DFT results

Crystal & Symmetry & System & Theory & Remark & Surface energy [J/m2] & experimental value \\
\hline
Cd$_{5}$SSe$_{4}$ & I$\bar{4}$ & (100)-oriented surface, thickness t = 9.5 Å & DFT-PBEsol & - & 0.63 & - \\
TaNb$_{8}$ & I4/mmm & (100)-oriented surface, thickness t = 19.6 Å & DFT-r2SCAN & - & 2.44 & - \\
MoPd$_{12}$ & Im$\bar{3}$ & (001)-oriented surface, thickness t = 7.3 Å & PET-OMat-S (machine-learned potential) & - & 1.54 & - \\
BeGeN$_{2}$ & Pna2$_{1}$ & (100)-oriented surface, thickness t = 10.3 Å & PET-MAD-S 1.6 (machine-learned potential) & - & 2.19 & - \\
BaZrIr & P4/nmm & (100)-oriented surface, thickness t = 7.0 Å & DFT (LDA) & doubtful: it includes the strain energy of another functional's geometry & 1.24 & - \\
ScIn2N3 & P-3m1 & (10-10) surface, 8.5 Å film & MACE-MPA-0 (machine-learned potential) & - & 1.63 & - \\
BaPd$_{2}$Ag$_{4}$ & I4/mmm & (100)-oriented surface, thickness t = 10.5 Å & DFT-r2SCAN & - & 0.78 & - \\
LaPdAg$_{2}$In$_{4}$ & R$\bar{3}$m & (10$\bar{1}$0)-oriented surface, thickness t = 6.7 Å & r2SCAN+SOC & doubtful: it includes the strain energy of another functional's geometry & 0.87 & - \\
Zn$_{2}$WO$_{4}$ & C2/c & (001)-oriented surface, thickness t = 10.8 Å & DFT-r2SCAN & doubtful: the cells may differ in a second way, such as a distortion that only some of them made, so their differences needn't come from the stated change & 0.91 & - \\
AgCu & P4/nmm & (100)-oriented surface, thickness t = 7.1 Å & r2SCAN+SOC & doubtful: it includes the strain energy of another functional's geometry & 1.36 & - \\
Nb2Ru & P-3m1 & (11-20) surface, 6.7 Å film & DFT-HSE06 & doubtful: it includes the strain energy of another functional's geometry & 2.72 & - \\
AcHO2 & P21/m & (100) surface, 8.7 Å film & DFT-HSE06 & - & 0.47 & - \\
Sr$_{2}$Cu$_{2}$Zn & Immm & (100)-oriented surface, thickness t = 8.5 Å & PET-OMat-S (machine-learned potential) & - & 0.61 & - \\
MgHfBi & P4/nmm & (100) surface, 8.7 Å film & DFT (LDA) & doubtful: it includes the strain energy of another functional's geometry & 1.22 & - \\
Ba$_{4}$PtP & C2/c & (001)-oriented surface, thickness t = 9.5 Å & r2SCAN+SOC & doubtful: it includes the strain energy of another functional's geometry & 0.30 & - \\
Na2PtTe2 & Cmc21 & (100) surface, 7.8 Å film & DFT-PBEsol & - & 0.56 & - \\
La3ZnIn2 & P-3m1 & (10-10) surface, 14.1 Å film & SCAN+rVV10 & doubtful: it includes the strain energy of another functional's geometry & 1.01 & - \\
Hf$_{5}$AlPb$_{2}$ & I4/mcm & (101)-oriented surface, thickness t = 12.3 Å & DFT-HSE06 & doubtful: it includes the strain energy of another functional's geometry & 1.63 & - \\
Mg$_{2}$Eu & P6$_{3}$/mmc & (10$\bar{1}$0)-oriented surface, thickness t = 10.8 Å & DFT-HSE06 & doubtful: it includes the strain energy of another functional's geometry & 0.59 & - \\
Sr$_{3}$ZnIn & Cmcm & (001)-oriented surface, thickness t = 11.3 Å & PET-OMat-S (machine-learned potential) & - & 0.39 & - \\
Au4Cu & I4/mmm & (101) surface, 5.7 Å film & DFT-PBEsol & - & 1.06 & Cu0.2Au0.8 (alloy): mean surface energy = 1.14 J/m² (1123 K) \\
BeP2 & C2/c & (001) surface, 3.7 Å film & PET-OMAD-S (machine-learned potential) & - & 1.41 & - \\
LaAgZn$_{2}$ & Fm$\bar{3}$m & (110)-oriented surface, thickness t = 7.2 Å & HISS & doubtful: it includes the strain energy of another functional's geometry & 0.89 & - \\
BaSrPtSi & R3m & (11$\bar{2}$0)-oriented surface, thickness t = 8.5 Å & r2SCAN+SOC & doubtful: it includes the strain energy of another functional's geometry & 0.63 & - \\